With r²SCAN, we obtain for SrLa2Sc2O7 in I4/mmm a formation energy of -3.65 eV/atom. Calculations on orthorhombic SnF2 with r2SCAN+rVV10 yield a calculated band gap of 3.62 eV. Calculations on GeSbAsO6 in P312 with r2SCAN+rVV10 yield a density of 5.92 g/cm³, an energy above competing phases of 79 meV/atom and a cohesive energy of 4.52 eV/atom. Calculations on cubic NiO (double counting: following, kelvin: 600) with PBEsol+DMFT at 600 K yield a magnetic ions' share of the states at the poorer edge of the gap by DMFT, taken as 0 if there is no gap or a wide band sets it of 0.0 %. With HSE06, we obtain for AlSCl in Pnma a calculated band gap of 5.00 eV. Calculations on YbInGa in P63mc with BEEF-vdW yield a volume of 24.6 Å³/atom. Calculations on Mo2Re in I4/mmm with r²SCAN yield a magnetic moment of 0.00 μB/atom. Calculations on Pd6Tl2B in Fm-3m with r²SCAN yield a share of sunlight that a flat surface absorbs of 37 %, a plasmonic quality −ε1/ε2 at 633 nm of 0.69, a reflectance at 633 nm of 69 % and a transmittance of daylight through a film 10 nm thick of 28 %. Calculations on Sr2Rh5B4 in Fmmm with anisotropic Eliashberg theory in r2SCAN yield a superconducting temperature by anisotropic Eliashberg theory in r2SCAN of 8.7 K. Calculations on montroydite (HgO) with r²SCAN yield a magnetic moment of 0.00 μB/atom. With phonons alone in PBEsol, at 300 K, we obtain for L12 MgAg3 in Pm-3m a mean free path of electrons at 300 K of 29.2 nm. With HSE06, we obtain for IrI2Cl in C2/m a calculated least direct gap of 2.46 eV.